Calculated properties

According to r²SCAN, Ti2InN MAX phase (+1.6% biaxial strain in the (10-10) plane) has a lattice strain perpendicular to the (10-10) planes of -0.937 %. At the r²SCAN level, Ga5Al2P4Sb3 (R3m, rhombohedral) (-2.4% biaxial strain in the (10-10) plane) shows a lattice strain perpendicular to the (10-10) planes of 1.587 %. According to r²SCAN, BaZrN2 (R-3m) (+1.6% biaxial strain in the (10-10) plane) has a lattice strain perpendicular to the (10-10) planes of -0.832 %. At the r²SCAN level, intermetallic Cu6Sn (R-3m, rhombohedral) (+2.25% biaxial strain in the (10-10) plane) shows a lattice strain perpendicular to the (10-10) planes of -2.971 %. According to HSE, HgZnO2 (mercury zinc oxide) (R-3m, rhombohedral) (-1.6% biaxial strain in the (10-10) plane) (remark: doubtful: a label or description may not fit the structure that was computed) has a lattice strain perpendicular to the (10-10) planes of 1.028 %. At the r2SCAN+D3(BJ) level, SnS2 (R-3m) (+0.5% biaxial strain in the (10-10) plane) shows a lattice strain perpendicular to the (10-10) planes of -0.169 %.